We ran MACE-MPA-0 (machine-learned potential) on a (110)-oriented surface of IrO4Sn [I41md] (4.6 Å film) and found that its surface energy per unit area is 1.20 J m⁻².

We ran rVV10 on nickel(II) bromide [R-3m] and found that its maximum local spin moment is 1.409 Bohr magnetons. When NiBr2 (R-3m) is measured, the ordered moment is 2 μB (CdCl2 type, for Ni).

When C15 ZrFe2 [Fd-3m] is calculated with DFT (PBEsol), the a-axis length is 6.935 Å. In experiments on it, a = 7.07 Å (cubic).

We ran DFT (PBE) on a (10-11)-oriented surface of hcp cadmium [P63/mmc] (7.1 Å film) (remark: doubtful: the cells may differ in a second way, such as a distortion that only some of them made, so their differences needn't come from the stated change) and found that its surface energy per unit area is 0.38 J m⁻². Measurements on Cd (phase not stated) find a mean surface energy of 0.67 J/m² (573 K).